Calculated properties

Within HISS, a Si dangling bond (backed by two Ge and one O) near the interface of HfO2/SiO2 on Si0.75Ge0.25(001) strained to Si (0.4 Å into the Si0.75Ge0.25 from interface 4, the lower (001) face of Si0.75Ge0.25 against SiO2, total charge 0, reaction: Si• + HF → Si-F + H) (remark: one path at one site in one model; the released atom ends up bonded, not free; an end point may not be fully relaxed; more than one step, with one saddle converged; not checked against measurements) is found to have an energy at the top of the minimum-energy path relative to the unreacted neutral dangling bond and isolated HF of 0.96 eV.

a 3-atom indium cluster supported on β-Si<sub>3</sub>N<sub>4</sub>(10-10) bearing 4.5 NH<sub>2</sub> and 4.5 NH per square nanometre (lowest total energy among the structures sampled, no cluster-surface reaction) was studied in rev-vdW-DF2 (remark: the same calculation in r2SCAN+rVV10 missed its lab check; may include a change of the surface itself; the flat form isn't level), where its energy cost of splitting off one atom as an isolated adatom equals 1.13 eV.

Within rev-vdW-DF2, a SiH<sub>3</sub>F surface species on NiSi(010) with Ni and Si in the outermost layer (axis lengths b < a < c) (remark: this method missed its lab check on binding energies) is found to have an adsorption free energy in the harmonic approximation at 200 °C and 10 Pa of 0.31 eV, an adsorption free energy in the harmonic approximation at 300 °C and 10 Pa of 0.56 eV and an adsorption free energy in the harmonic approximation at 400 °C and 10 Pa of 0.81 eV.

a shorted capacitor of wurtzite Al0.67Sc0.33N (0001) between Pt(111) electrodes (8 cation planes thick, ordered alloy with zigzag chains of the rarer cation, fcc Pt strained to fit the film, abrupt single-domain model, with Ta in place of the metal of the electrode's first plane at its top interface, at the top electrode) was studied in RPBE on r²SCAN+rVV10 geometries (remark: the same calculation in r2SCAN+rVV10 missed its lab check; an electrode reconstructed; includes any change in the interface's bonding), where its switching-induced shift of the electron injection barrier (P away from minus toward the electrode) equals -0.95 eV.

Mn-doped InGaZnO<sub>4</sub> (R3m, 11.1% of Ga sites substituted, 1.4×10²¹ cm⁻³) (layered Ga/Zn ordering, periodically repeated neutral impurities, r2SCAN lattice of the pure host crystal, spin-orbit coupling not included) was studied in r2SCAN (remark: not checked against measurements; the valence band edge is ill-defined), where its mean energy of the majority-spin Mn d level in the conduction band above the valence band edge equals 2.43 eV, its lower band edge of the majority-channel Mn d resonance in the conduction band with respect to the VBM equals 2.31 eV, its upper edge of the majority-spin Mn d band in the conduction band, above the VBM equals 2.46 eV, its occupation of the Mn d level in the conduction band in the majority-spin channel equals 0.0 % and its fraction on Mn of the Mn d level in the majority-spin conduction band equals 60 %.

Dissolved Ge in WSi2 (I4/mmm) (rich limits set by the pure elements or spontaneous vacancies, ignoring other compounds) was studied in r2SCAN (remark: this method missed its lab check; may not be converged with the cell's size; this route is in doubt), where its activation energy for Si-vacancy-mediated diffusion at equilibrium under W-rich conditions, referenced to the most stable site equals 2.15 eV and its activation energy for Si-vacancy-mediated diffusion at equilibrium under Si-rich conditions, referenced to the most stable site equals 2.61 eV.

gaseous SiF3(hmds) (name: (bis(trimethylsilyl)amino)trifluorosilane) was studied in r²SCAN-D4//ωB97X-D3(BJ) (remark: not checked against measurements; the ion is at best metastable), where its anion VDE equals 2.24 eV.

Within TASK on r²SCAN geometries, α-Ga<sub>2</sub>O<sub>3</sub> (R-3c) doped with W on 1.56% of the Ga sites (6.5×10²⁰ cm⁻³) (neutral dopants on a regular lattice, r2SCAN cell of the dopant-free crystal, SOC off) (remark: not checked against measurements; other states lie between the host-like edges) is found to have a theoretical energy gap between the highest occupied and lowest unoccupied bands of the doped cell on the k-point mesh of 0.750 eV.

An erbium-on-lead substitution in PbZrO<sub>3</sub> (#55) (Wyckoff letter h, multiplicity 4, 8-fold coordinated by O, mean bond length 2.73 Å) was studied in r²SCAN with HSE06 band edges (remark: such peaks were too low in GaN; this method missed its lab check on levels), where its peak photon energy emitted if hole capture by the -1 charge state is radiative equals 2.43 eV.

Within HSE06 ΔSCF, an added Si atom (bonded to 4 O at 1.61 to 1.66 Å; 1.9 Å into the amorphous HfO2 from the SiO2/HfO2 interface nearest the channel's lower face) at Si on Hf's site (charge 0; 1.9 Å into the amorphous HfO2 from the SiO2/HfO2 interface nearest the channel's lower face) in a stack of HfO2/SiO2 on Si(001) (remark: atoms' shifts narrowly missed their lab check; one small model of the interface; includes a wider rearrangement of the stack; the frozen core made Si's shifts 12% too large in test molecules; includes this model's interface dipole) is found to have a Si 2p XPS chemical shift from the mean binding energy inside the defect-free silicon of 3.55 eV.

Within r²SCAN on r²SCAN+rVV10 geometries, reacted HBr (split into Br (on Pt) and H (on Pt)) on bare (111)-oriented platinum surface (adsorbate coverage of 0.94 per nm²) (remark: other products may be lower) is found to have a work function (WF) of the surface with the adsorbed species of 5.47 eV.

Within LAK on r²SCAN geometries, a Ga atom (bonded to 4 O; 2.89 Å from the defect) at an O vacancy holding two H (charge 0; as two H on metals; the missing O was bonded to 2 In and 1 Ga; nearest metals In at 1.8 Å, In at 2.1 Å, Ga at 2.9 Å, In at 3.2 Å and In at 3.5 Å) in amorphous indium gallium zinc oxide with an atomic ratio of In:Ga:Zn = 10:1:1 (remark: such values missed their lab check; a learned potential made the glass) is found to have a ⁷¹Ga C_Q of 21.3 MHz.

Within r2SCAN, Ni interstitial in a-ZrO<sub>2</sub> (in the 0 charge state, mean over the most stable site of each cell) (remark: not checked against measurements; a learned potential made the glass) is found to have a formation energy in the Ni-rich limit (bulk Ni reference) of 1.46 eV and a dissolution energy with respect to a free Ni atom of -3.13 eV.

Within PBEsol, an isolated Fe adatom at the B-type step (triangular microfacet) on Au(111) (remark: the same calculation in r2SCAN+rVV10 missed its lab check on metal adatoms) is found to have an E<sub>ad</sub> at the lower side of the step edge (isolated-atom reference, negative = stable) of -4.269 eV.

Within CCSD(T) with measured sublimation enthalpies, the deposition of W(s) from WBr₅(g) and 5/2 HCHO(g), releasing 5/2 CO(g) and 5 HBr(g) is found to have an enthalpy of reaction at 298 K of 0.16 eV.

Within HSE06, a sodium-on-zirconium substitution in polar orthorhombic ZrO<sub>2</sub> (remark: the host's gap may be too narrow) is found to have a transition level (-/+) above E<sub>v</sub> of 1.28 eV and a transition level (-/+) below E<sub>c</sub> of 4.24 eV.